Relaxed structures from a DFT study of interstitial Cu in BiSbTe3 (P2/m)

They can include metastable forms and reference structures, such as a clean host or a free molecule. Learned potentials proposed many of the starting structures, and made any amorphous part.

A periodic cell (Bi10CuSb10Te30, charge +1), relaxed in r2SCAN+rVV10 with forces of up to 0.14 eV/Å left:
51
Lattice="-7.5259 8.6777 0.0044 5.0161 4.3389 10.3884 2.5098 8.6777 -10.3928" pbc="T T T"
Sb 1.176 10.822 -8.525
Bi -2.515 13.067 -8.302
Te 0.12 12.978 -6.751
Te 0.081 8.679 -6.72
Te 3.682 10.869 -6.599
Te -3.808 15.217 -6.604
Te -1.215 6.511 -3.786
Te -1.22 10.844 -3.775
Te -1.248 15.185 -3.775
Te 2.412 8.691 -3.698
Te -5.103 13.018 -3.716
Te 2.408 13.039 -3.696
Te -1.21 19.51 -3.598
Sb 1.239 6.492 -2.059
Sb 1.191 15.178 -2.055
Bi -2.455 8.676 -2.018
Sb -6.27 10.812 -2.028
Sb 1.244 10.844 -2.015
Bi -2.506 12.983 -2.045
Bi 4.984 13.056 -1.982
Bi -2.557 17.289 -1.973
Te -0.003 4.341 0.01
Te -3.754 6.514 0.016
Te 3.748 6.487 0.009
Te -7.502 8.67 -0.001
Te 0.021 8.663 -0.016
Te -3.759 10.839 -0.007
Te 3.759 10.848 -0.003
Te 0.007 13.027 -0.021
Te 3.74 15.222 -0.001
Te -0.006 17.36 0.018
Sb -1.185 6.43 1.884
Sb -1.198 10.835 1.943
Sb -1.202 15.267 1.886
Bi 2.527 8.689 2.047
Sb 6.277 10.874 1.998
Bi 2.483 13.032 2.043
Bi 2.512 4.331 2.05
Bi -5.014 8.703 2.052
Te 1.213 6.504 3.732
Te -2.358 8.695 3.712
Te 5.133 8.67 3.673
Te 1.216 10.853 3.749
Te -2.395 12.948 3.684
Te 1.195 15.199 3.747
Cu -3.799 10.796 4.23
Te 3.788 6.498 6.625
Te -0.085 8.702 6.682
Te -0.067 13.032 6.698
Bi 2.521 8.669 8.324
Sb -1.169 10.86 8.402

A periodic cell (Bi10CuSb10Te30, charge +1), relaxed in r2SCAN+rVV10:
51
Lattice="-7.5259 8.6777 0.0044 5.0161 4.3389 10.3884 2.5098 8.6777 -10.3928" pbc="T T T"
Bi -2.442 13.109 -8.453
Sb 1.275 10.87 -8.373
Te 0.113 8.683 -6.697
Te 0.102 13.028 -6.701
Te 3.732 10.887 -6.623
Te -3.754 15.2 -6.63
Te -1.201 6.511 -3.773
Te -1.164 10.865 -3.779
Te -1.191 15.198 -3.778
Te 2.433 8.718 -3.705
Te -5.098 13.055 -3.665
Te 2.447 13.052 -3.689
Bi -2.449 12.995 -2.063
Bi -2.485 17.348 -2.07
Sb 1.254 6.518 -2.032
Bi -2.378 8.702 -2.022
Sb 1.294 10.869 -1.986
Bi 5.06 13.018 -2.042
Sb 1.256 15.172 -2
Sb -6.324 10.94 -1.902
Te -0.026 4.399 0.002
Te -3.748 6.554 0.009
Te -7.501 8.701 0.012
Te 0.035 8.711 0.039
Te -3.701 10.866 0.029
Te 3.797 10.873 -0.002
Te 0.02 13.018 0.001
Te -3.734 15.192 0.007
Te 3.784 15.194 0.001
Te 0.005 17.36 0.011
Bi 2.599 8.63 1.931
Bi 2.436 4.348 1.96
Sb -1.221 10.856 1.976
Sb 6.333 10.878 2.021
Bi 2.541 13.026 2.018
Sb -1.227 15.212 1.976
Sb -1.229 6.577 2.057
Bi -5.018 8.726 2.058
Te 1.254 6.534 3.738
Te -2.409 8.706 3.72
Te 5.142 8.672 3.669
Te -2.43 13.042 3.674
Te 1.23 15.238 3.746
Te 1.312 10.83 3.803
Cu 0.077 12.991 4.402
Te -3.702 10.855 6.632
Te 3.828 6.543 6.657
Te -0.106 8.703 6.705
Te -0.054 13.053 6.914
Bi 2.486 8.683 8.34
Sb -1.302 10.79 8.462

A periodic cell (Bi10CuSb10Te30, charge +1), relaxed in r2SCAN+rVV10 with forces of up to 0.17 eV/Å left:
51
Lattice="-7.5259 8.6777 0.0044 5.0161 4.3389 10.3884 2.5098 8.6777 -10.3928" pbc="T T T"
Sb 1.266 10.863 -8.395
Bi -2.514 13.043 -8.334
Te 0.106 8.685 -6.686
Te 0.1 13.012 -6.693
Te 3.713 10.86 -6.619
Te -3.815 15.202 -6.616
Te -1.2 6.485 -3.753
Te -1.218 10.852 -3.785
Te -1.226 15.188 -3.766
Te 2.436 8.688 -3.714
Te -5.114 13.023 -3.718
Te 2.445 13.036 -3.718
Sb 1.273 10.829 -2.05
Bi -2.508 13.01 -2.064
Sb 1.253 15.173 -2.052
Sb 1.258 6.486 -2.027
Bi -2.504 8.641 -2.049
Sb -6.309 10.83 -2.049
Bi 5.02 13.011 -1.999
Bi -2.498 17.344 -1.997
Te 0.017 0.018 0.022
Te -0.001 4.384 0.044
Te -3.762 6.531 0.022
Te 3.751 6.528 0.038
Te 0.024 8.662 -0.025
Te -3.825 10.859 -0.009
Te 3.754 10.856 0.011
Te 0.025 13.096 -0.004
Te 3.747 15.184 0.025
Te -0.01 17.342 0.032
Cu -1.258 10.894 0.083
Bi 2.477 4.366 2.048
Sb -1.236 6.509 2
Bi 2.52 8.69 2.035
Sb 6.296 10.875 1.978
Sb -1.238 15.233 2.016
Bi -5.039 8.703 2.07
Bi 2.516 13.048 2.059
Sb -1.238 10.874 2.629
Te 5.105 8.704 3.695
Te 1.205 6.527 3.764
Te 1.221 15.204 3.775
Te -2.479 8.588 3.871
Te 1.337 10.859 3.934
Te -2.488 13.125 3.863
Te 3.765 6.532 6.647
Te -0.079 8.715 6.71
Te -3.732 10.854 6.672
Te -0.114 13.022 6.704
Bi 2.498 8.682 8.398
Sb -1.281 10.834 8.421

A periodic cell (Bi10CuSb10Te30, charge +1), relaxed in r2SCAN+rVV10:
51
Lattice="-7.5259 8.6777 0.0044 5.0161 4.3389 10.3884 2.5098 8.6777 -10.3928" pbc="T T T"
Sb 1.361 10.784 -8.458
Bi -2.572 13.02 -8.35
Te 0.123 13.029 -6.903
Te 0.144 8.656 -6.711
Te 3.751 10.843 -6.643
Te -3.76 15.207 -6.61
Cu -0.014 13.036 -4.382
Te -1.2 10.819 -3.752
Te -1.232 15.221 -3.786
Te -1.19 6.522 -3.735
Te 2.443 8.709 -3.661
Te -5.074 13.034 -3.678
Te 2.488 13.033 -3.654
Sb 1.256 6.504 -1.995
Sb -6.235 10.853 -1.992
Sb 1.276 10.85 -1.992
Bi -2.491 13.033 -2.011
Bi -2.519 8.607 -1.919
Bi 5.144 13.029 -1.945
Sb 1.283 15.219 -1.947
Bi -2.535 17.419 -1.927
Te 0.04 4.344 0.005
Te -3.718 6.495 0.011
Te -7.445 8.648 0.015
Te 0.065 8.707 -0.003
Te -3.724 10.871 0.017
Te 3.781 10.866 -0.002
Te 0.045 13.05 0.005
Te -3.726 15.183 0.023
Te 3.764 15.197 -0.012
Te 0.024 17.354 -0.023
Sb -1.144 6.616 1.939
Sb -1.191 10.894 2.018
Sb 6.327 10.853 2.037
Sb -1.227 15.19 1.994
Bi 2.527 4.363 2.057
Bi -4.944 8.699 2.058
Bi 2.552 8.712 2.086
Bi 2.511 13.063 2.071
Te -2.345 8.69 3.699
Te 5.157 8.669 3.72
Te -2.376 13.007 3.707
Te 1.255 6.531 3.776
Te 1.257 10.863 3.795
Te 1.236 15.196 3.797
Te 3.848 6.495 6.638
Te -0.04 8.681 6.691
Te -3.704 10.846 6.666
Te -0.042 13.037 6.716
Bi 2.567 8.655 8.347
Sb -1.224 10.813 8.342

A periodic cell (Bi10CuSb10Te30, charge +1), relaxed in r2SCAN+rVV10 with forces of up to 0.20 eV/Å left:
51
Lattice="-7.5259 8.6777 0.0044 5.0161 4.3389 10.3884 2.5098 8.6777 -10.3928" pbc="T T T"
Sb 1.29 10.863 -8.306
Bi -2.484 13.027 -8.343
Te 0.112 8.655 -6.664
Te 3.77 10.852 -6.584
Te 0.094 13.005 -6.636
Te -3.762 15.191 -6.617
Te -1.312 6.506 -3.884
Te 2.505 8.78 -3.819
Te -5.011 12.921 -3.808
Te -1.177 10.837 -3.716
Te 2.436 13.03 -3.653
Te -1.175 15.179 -3.724
Sb 1.264 6.49 -2.586
Bi -2.496 8.675 -1.982
Sb -6.259 10.809 -1.961
Sb 1.264 10.848 -1.954
Bi -2.454 12.996 -1.994
Bi 5.049 12.994 -2.01
Sb 1.268 15.17 -1.951
Bi -2.459 17.337 -2.007
Te -3.727 6.509 0.046
Cu 1.284 6.511 -0.044
Te -7.484 8.704 0.021
Te -3.725 10.836 0.015
Te 3.791 10.831 0.029
Te 0.026 12.987 0.013
Te 3.809 15.196 0.018
Te 0.014 17.349 0.027
Te 0.011 4.287 0.058
Te -0.002 8.722 0.071
Te -3.673 15.18 0.064
Sb 6.327 10.865 2.016
Bi 2.546 13.018 2.043
Bi 2.537 4.35 2.125
Sb -1.246 6.527 2.096
Bi -4.999 8.693 2.05
Bi 2.532 8.718 2.102
Sb -1.232 10.874 2.084
Sb -1.183 15.206 2.094
Te 5.16 8.682 3.729
Te 1.25 6.512 3.835
Te -2.412 8.671 3.759
Te 1.231 10.877 3.805
Te -2.38 13.026 3.776
Te 1.283 15.17 3.79
Te 3.827 6.497 6.661
Te -0.075 8.68 6.739
Te -3.682 10.843 6.669
Te -0.064 13.003 6.744
Bi 2.53 8.653 8.382
Sb -1.25 10.821 8.453

A periodic cell (Bi20CuSb20Te60, charge +1), relaxed in r2SCAN+rVV10:
101
Lattice="10.0357 4.3389 -10.3972 -2.5098 13.0166 10.3928 12.5419 4.3389 10.384" pbc="T T T"
Te 7.592 4.324 -6.674
Te 11.217 6.493 -6.618
Te 6.334 6.496 -3.758
Te 13.865 6.497 -3.761
Te 9.968 4.325 -3.696
Te 9.964 8.669 -3.69
Bi 5.028 4.333 -2.039
Sb 8.762 6.505 -2.014
Sb 16.294 6.498 -2.012
Bi 12.548 8.672 -2.041
Sb 8.762 10.834 -1.98
Te 3.76 2.151 0.02
Te 7.522 4.328 -0.009
Te 3.756 6.486 0.008
Te 11.281 6.496 -0.004
Te 7.522 8.663 0.003
Te 15.051 8.677 0.015
Te 11.289 10.836 0.006
Te 18.798 10.865 0.017
Te 7.527 13 0.023
Te 15.056 13.012 0.002
Te 11.311 15.176 0.017
Te 7.525 17.348 0.017
Sb 13.841 6.572 1.88
Bi 10.014 4.337 2.014
Sb 6.273 6.488 1.996
Bi 10.023 8.664 2.035
Sb 6.278 10.819 2.011
Sb 21.326 10.816 2.019
Sb 13.803 10.859 2.007
Bi 10.023 12.996 2.048
Sb 6.275 15.164 2.012
Sb 13.822 15.18 2.032
Bi 2.495 4.327 2.06
Bi 2.488 8.636 2.059
Bi 17.557 8.672 2.053
Bi 17.536 13.014 2.059
Bi 10.001 17.325 2.062
Te 5.088 4.308 3.67
Te 16.219 6.508 3.735
Te 5.079 8.655 3.703
Te 12.619 8.67 3.665
Te 5.08 13.002 3.704
Te 12.609 13.016 3.71
Te 20.141 13.012 3.674
Te 12.609 17.366 3.672
Te 1.157 6.483 3.754
Te 8.708 6.493 3.752
Te 8.71 10.83 3.763
Te 16.233 10.845 3.771
Te 8.702 15.162 3.777
Te 16.241 15.193 3.774
Te 3.825 6.493 6.636
Te 11.337 6.48 6.634
Te 3.825 10.825 6.634
Te 11.354 10.827 6.629
Te 3.824 15.172 6.631
Te 11.353 15.172 6.627
Te 18.875 15.176 6.647
Te 7.45 4.332 6.716
Te -0.067 8.67 6.734
Te 7.457 8.663 6.694
Te 14.975 8.657 6.693
Te 7.457 12.998 6.697
Te 14.984 13.001 6.699
Te 14.982 17.338 6.707
Sb 13.755 6.459 8.33
Bi 9.993 4.374 8.444
Sb 6.253 6.534 8.386
Bi 2.523 8.658 8.38
Bi 10.041 8.679 8.359
Sb 6.245 10.838 8.385
Sb 13.79 10.835 8.377
Bi 2.534 13.003 8.352
Bi 10.043 13.008 8.355
Bi 17.573 13.002 8.371
Sb 6.263 15.176 8.388
Sb 13.777 15.168 8.38
Bi 10.045 17.346 8.355
Bi 17.531 17.28 8.428
Sb -1.19 10.822 8.501
Te 12.537 8.655 10.402
Te 8.769 10.833 10.39
Te 5.017 12.996 10.386
Te 12.541 12.998 10.389
Te 8.777 15.172 10.384
Te 16.286 15.15 10.408
Te 12.543 17.341 10.39
Te 16.293 19.516 10.406
Sb 11.322 10.751 12.267
Sb 3.681 15.17 12.251
Sb 11.329 15.17 12.337
Bi 7.512 13.008 12.413
Bi 15.034 17.34 12.44
Te 10.114 13.016 14.079
Te 13.723 15.168 14.143
Te 10.107 17.328 14.077
Te 6.189 15.181 14.169
Cu 8.733 15.166 14.668
Te 12.473 17.323 17.094
Te 8.84 15.173 17.212

A periodic cell (Bi20CuSb20Te60, charge +1), relaxed in r2SCAN+rVV10:
101
Lattice="10.0357 4.3389 -10.3972 -2.5098 13.0166 10.3928 12.5419 4.3389 10.384" pbc="T T T"
Te 7.588 4.344 -6.729
Te 11.219 6.513 -6.683
Te 6.343 6.546 -3.79
Te 13.856 6.561 -3.773
Te 9.975 4.367 -3.715
Te 9.989 8.715 -3.707
Bi 5.03 4.363 -2.067
Sb 8.775 6.549 -2.047
Sb 16.303 6.545 -1.964
Bi 12.523 8.759 -1.957
Sb 8.764 10.867 -2.032
Te 3.758 2.19 -0.048
Te 7.538 4.376 -0.044
Te 3.765 6.522 -0.025
Te 11.287 6.515 -0.032
Te 7.534 8.698 -0.03
Te 15.063 8.683 -0.033
Te 11.281 10.875 -0.025
Te 7.549 13.033 -0.021
Sb 21.33 10.861 1.947
Sb 13.859 15.127 1.876
Bi 9.945 17.38 1.927
Bi 2.495 4.349 1.993
Bi 10.021 4.357 2.015
Sb 6.283 6.529 1.958
Sb 13.811 6.512 1.969
Bi 2.499 8.679 2.02
Bi 10.013 8.69 2.012
Bi 17.552 8.685 2.01
Sb 13.808 10.844 1.986
Sb 6.287 10.855 1.979
Bi 17.54 12.994 2.015
Bi 10.036 13.06 2.035
Sb 6.274 15.2 1.988
Te 12.596 17.355 3.451
Te 5.084 4.345 3.637
Te 12.626 13.01 3.647
Te 1.185 6.504 3.729
Te 8.71 6.52 3.728
Te 16.237 6.511 3.726
Te 5.085 8.675 3.662
Te 12.598 8.678 3.664
Te 16.235 10.839 3.738
Te 8.712 10.862 3.721
Te 5.082 13.015 3.665
Te 20.132 13.018 3.654
Te 8.698 15.204 3.721
Te 16.234 15.184 3.706
Cu 12.504 17.361 5.966
Te 3.819 6.516 6.621
Te 11.349 6.519 6.595
Te 3.823 10.868 6.597
Te 11.338 10.871 6.635
Te 3.829 15.208 6.609
Te 11.343 15.154 6.627
Te 18.874 15.222 6.623
Te 7.454 4.352 6.672
Te -0.068 8.707 6.67
Te 7.46 8.689 6.663
Te 14.982 8.699 6.675
Te 7.467 13.029 6.697
Te 14.988 13.035 6.694
Te 15.004 17.375 6.703
Bi 10.028 4.35 8.309
Sb 6.267 6.511 8.341
Bi 2.515 8.701 8.317
Bi 10.042 8.669 8.324
Bi 2.519 13.036 8.329
Bi 17.576 13.03 8.334
Sb 13.777 6.523 8.359
Sb -1.257 10.873 8.357
Sb 6.244 10.85 8.354
Sb 13.78 10.852 8.372
Bi 9.997 12.96 8.445
Sb 6.257 15.202 8.36
Sb 13.8 15.167 8.419
Bi 10.022 17.371 8.357
Bi 17.637 17.373 8.419
Te 12.503 4.348 10.34
Te 5.023 13.025 10.345
Te 8.769 6.507 10.359
Te 5.024 8.658 10.352
Te 12.533 8.685 10.359
Te 8.762 10.833 10.365
Te 1.253 10.851 10.355
Te 12.551 13.028 10.368
Te 8.773 15.21 10.366
Te 16.294 15.191 10.362
Te 12.539 17.37 10.372
Te 16.286 19.544 10.358
Sb 3.809 15.279 12.275
Sb 11.299 10.85 12.371
Bi 7.499 13.024 12.399
Sb 11.295 15.192 12.365
Bi 15.027 17.361 12.398
Te 10.086 13.014 14.048
Te 6.189 15.192 14.102
Te 13.725 15.186 14.116
Te 10.095 17.352 14.052
Te 8.844 15.193 17.013
Te 12.477 17.383 17.056

A periodic cell (Bi10CuSb10Te30, charge +1), relaxed in r2SCAN+rVV10 with forces of up to 0.12 eV/Å left:
51
Lattice="-7.5259 8.6777 0.0044 5.0161 4.3389 10.3884 2.5098 8.6777 -10.3928" pbc="T T T"
Bi -2.406 12.93 -8.402
Sb 1.381 10.864 -8.327
Te -3.814 15.134 -6.807
Te 0.097 8.648 -6.672
Te 0.151 12.977 -6.673
Te 3.783 10.822 -6.584
Cu -3.29 15.991 -4.527
Te -1.189 6.481 -3.747
Te 2.311 8.67 -3.681
Te -1.181 10.843 -3.717
Te -5.091 13.019 -3.672
Te -1.085 15.096 -3.747
Te 2.432 13.061 -3.629
Bi 5.091 12.943 -2.087
Sb 1.248 6.481 -1.958
Bi -2.474 8.651 -2.024
Sb -6.261 10.821 -1.985
Bi -2.497 12.995 -2.008
Bi -2.451 17.306 -2.009
Sb 1.2 10.999 -1.852
Sb 1.425 15.249 -1.824
Te 0.031 4.295 0.03
Te -3.726 6.479 0.012
Te 0.016 8.673 0.024
Te -3.731 10.841 0.003
Te 3.76 10.838 0.008
Te 0.02 13.007 0.01
Te 3.83 15.125 0.015
Te -3.745 15.174 0.023
Te 0.026 17.359 0.03
Te 0.012 21.667 0.001
Sb 6.193 10.893 1.924
Sb -1.195 6.511 2.01
Bi -4.96 8.695 1.981
Bi 2.488 8.667 2.046
Sb -1.21 10.845 2.03
Bi 2.543 4.351 2.059
Bi 2.507 13.01 2.088
Sb -1.232 15.243 2.072
Te -2.396 8.637 3.705
Te 5.114 8.666 3.706
Te -2.388 13 3.726
Te 1.234 6.491 3.794
Te 1.216 10.819 3.801
Te 1.238 15.191 3.796
Te 3.849 6.478 6.622
Te -3.67 10.787 6.626
Te -0.038 8.664 6.746
Te -0.061 13.009 6.713
Bi 2.594 8.65 8.356
Sb -1.219 10.839 8.432

A periodic cell (Bi10CuSb10Te30, charge +1), relaxed in HSE06 with forces of up to 0.13 eV/Å left:
51
Lattice="-7.5259 8.6777 0.0044 5.0161 4.3389 10.3884 2.5098 8.6777 -10.3928" pbc="T T T"
Sb 1.163 10.83 -8.536
Bi -2.52 13.072 -8.311
Te 0.071 8.687 -6.754
Te 0.108 12.982 -6.78
Te 3.674 10.868 -6.657
Te -3.819 15.214 -6.644
Te -1.198 6.507 -3.75
Te 2.418 8.683 -3.667
Te -1.203 10.839 -3.738
Te -5.104 13.009 -3.679
Te 2.413 13.033 -3.659
Te -1.226 15.18 -3.736
Te -1.206 19.509 -3.549
Sb 1.237 6.488 -2.05
Bi -2.447 8.675 -2.002
Sb -6.273 10.801 -2.023
Sb 1.242 10.835 -2.006
Bi -2.501 12.977 -2.03
Bi 4.993 13.054 -1.968
Sb 1.189 15.163 -2.048
Bi -2.553 17.287 -1.955
Te -0.009 4.346 0.015
Te -3.753 6.51 0.012
Te -7.505 8.676 0.002
Te 0.019 8.664 -0.014
Te -3.76 10.837 -0.009
Te 3.758 10.851 -0.003
Te 0.006 13.03 -0.021
Te -3.77 15.166 0.013
Te 3.753 15.22 0.009
Te -0.012 17.351 0.023
Sb -1.17 6.412 1.864
Sb -1.2 10.847 1.941
Sb -1.187 15.294 1.871
Bi 2.508 4.341 2.038
Bi -5.024 8.7 2.035
Bi 2.522 8.692 2.035
Sb 6.276 10.886 1.992
Bi 2.47 13.033 2.035
Te 5.127 8.684 3.632
Te -2.398 12.972 3.642
Te 1.203 6.506 3.695
Te -2.363 8.687 3.654
Te 1.206 10.856 3.712
Te 1.19 15.207 3.707
Cu -3.796 10.796 4.247
Te 3.801 6.497 6.663
Te -0.079 8.7 6.717
Te -0.079 13.019 6.733
Bi 2.527 8.666 8.335
Sb -1.174 10.849 8.411

A periodic cell (Bi10CuSb10Te30, net moment 1 μB), relaxed in HSE06 with forces of up to 0.11 eV/Å left:
51
Lattice="-7.5259 8.6777 0.0044 5.0161 4.3389 10.3884 2.5098 8.6777 -10.3928" pbc="T T T"
Sb 1.171 10.832 -8.542
Bi -2.523 13.069 -8.311
Te 0.071 8.682 -6.767
Te 0.112 12.98 -6.793
Te 3.669 10.861 -6.661
Te -3.816 15.213 -6.649
Te -1.209 6.505 -3.738
Te 2.421 8.685 -3.651
Te -1.199 10.841 -3.727
Te -5.102 13.014 -3.664
Te -1.226 15.181 -3.724
Te 2.42 13.041 -3.646
Te -1.207 19.509 -3.549
Sb 1.241 6.488 -2.042
Bi -2.452 8.677 -1.998
Sb -6.272 10.803 -2.022
Sb 1.246 10.835 -1.998
Bi -2.497 12.984 -2.027
Bi 4.991 13.058 -1.96
Sb 1.205 15.17 -2.032
Bi -2.542 17.291 -1.952
Te 0 4.343 0.014
Te -3.747 6.512 0.008
Te 3.746 6.484 0.006
Te -7.503 8.676 0.002
Te 0.024 8.666 -0.017
Te -3.76 10.838 -0.009
Te 3.76 10.85 0.002
Te 0.003 13.028 -0.022
Te 3.739 15.214 0.005
Te -0.003 17.356 0.021
Sb -1.17 6.41 1.845
Sb -1.204 10.848 1.922
Sb -1.199 15.291 1.86
Bi 2.508 4.336 2.035
Bi -5.022 8.695 2.032
Bi 2.516 8.688 2.034
Sb 6.276 10.887 1.976
Bi 2.466 13.031 2.032
Te -2.368 8.685 3.64
Te 5.125 8.676 3.62
Te -2.39 12.971 3.632
Te 1.205 6.504 3.688
Te 1.204 10.855 3.706
Te 1.186 15.209 3.7
Cu -3.798 10.799 4.246
Te 3.795 6.497 6.671
Te -0.079 8.704 6.734
Te -0.073 13.026 6.749
Bi 2.523 8.671 8.341
Sb -1.186 10.845 8.425

A periodic cell (Bi10CuSb10Te30, charge +1), relaxed in DD-RSH-CAM with forces of up to 0.11 eV/Å left:
51
Lattice="-7.5259 8.6777 0.0044 5.0161 4.3389 10.3884 2.5098 8.6777 -10.3928" pbc="T T T"
Sb 1.161 10.83 -8.535
Bi -2.519 13.069 -8.303
Te 0.11 12.981 -6.753
Te 0.076 8.685 -6.729
Te 3.656 10.864 -6.648
Te -3.813 15.21 -6.611
Te -1.205 6.508 -3.783
Te -1.208 10.84 -3.772
Te -1.232 15.181 -3.769
Te 2.416 8.685 -3.691
Te -5.105 13.012 -3.707
Te 2.411 13.037 -3.684
Te -1.207 19.51 -3.534
Sb 1.235 6.489 -2.053
Sb 1.187 15.169 -2.051
Bi -2.451 8.674 -2.014
Sb -6.275 10.804 -2.027
Sb 1.24 10.839 -2.011
Bi -2.502 12.98 -2.041
Bi 4.986 13.064 -1.968
Bi -2.556 17.28 -1.957
Te -0.006 4.339 0.009
Te -3.744 6.506 0.015
Te 3.753 6.485 0.011
Te -7.507 8.676 0.001
Te 0.02 8.664 -0.015
Te -3.76 10.838 -0.007
Te 3.758 10.851 -0.002
Te 0.006 13.03 -0.022
Te 3.74 15.226 0.007
Te -0.006 17.357 0.021
Sb -1.167 6.409 1.869
Sb -1.194 10.845 1.942
Sb -1.185 15.292 1.874
Bi 2.504 4.348 2.042
Bi -5.026 8.689 2.036
Bi 2.523 8.691 2.044
Sb 6.279 10.881 1.995
Bi 2.474 13.034 2.043
Te 1.206 6.511 3.73
Te -2.354 8.662 3.66
Te 5.13 8.679 3.661
Te 1.213 10.856 3.747
Te -2.382 12.992 3.651
Te 1.193 15.206 3.742
Cu -3.794 10.798 4.253
Te 3.795 6.497 6.631
Te -0.08 8.702 6.692
Te -0.079 13.021 6.708
Bi 2.526 8.666 8.326
Sb -1.166 10.852 8.418

A periodic cell (Bi10CuSb10Te30, net moment 1 μB), relaxed in DD-RSH-CAM:
51
Lattice="-7.5259 8.6777 0.0044 5.0161 4.3389 10.3884 2.5098 8.6777 -10.3928" pbc="T T T"
Sb 1.167 10.831 -8.542
Bi -2.522 13.066 -8.301
Te 0.113 12.979 -6.766
Te 0.075 8.68 -6.742
Te 3.652 10.859 -6.652
Te -3.811 15.209 -6.615
Te -1.214 6.506 -3.772
Te -1.206 10.841 -3.761
Te -1.233 15.181 -3.758
Te 2.419 8.688 -3.675
Te -5.103 13.017 -3.692
Te 2.418 13.044 -3.671
Te -1.209 19.51 -3.534
Sb 1.238 6.489 -2.045
Bi -2.455 8.677 -2.01
Sb -6.273 10.807 -2.027
Sb 1.244 10.838 -2.003
Bi -2.498 12.986 -2.039
Bi 4.985 13.067 -1.961
Sb 1.202 15.175 -2.036
Bi -2.546 17.284 -1.954
Te 0.001 4.335 0.008
Te -3.739 6.508 0.011
Te 3.745 6.481 0.008
Te -7.506 8.676 0.002
Te 0.025 8.665 -0.018
Te -3.76 10.839 -0.007
Te 3.759 10.85 0.003
Te 0.004 13.027 -0.023
Te 3.727 15.221 0.004
Te 0.002 17.362 0.018
Sb -1.167 6.408 1.85
Sb -1.198 10.845 1.922
Sb -1.196 15.29 1.861
Bi 2.505 4.344 2.04
Bi -5.024 8.684 2.034
Bi 2.517 8.688 2.044
Sb 6.277 10.881 1.979
Bi 2.47 13.032 2.041
Te -2.358 8.66 3.647
Te 5.128 8.671 3.648
Te -2.374 12.99 3.64
Te 1.207 6.509 3.724
Te 1.21 10.855 3.741
Te 1.189 15.207 3.735
Cu -3.796 10.8 4.252
Te 3.79 6.498 6.639
Te -0.08 8.705 6.708
Te -0.073 13.028 6.724
Bi 2.523 8.67 8.331
Sb -1.177 10.848 8.431
